Computed values

P_C (next to 6 Zr) in Hf3Zr3C2N4 [P3m1] (1 out of 6) was studied in DFT (LDA), where its density of states within about 0.4 eV of the Fermi level equals 0.278 states/eV per atom.

Within PET-OMat-S+D3(BJ) (machine-learned potential), TiBrCl [Cm] is found to have a volume of 21 Å³ per atom.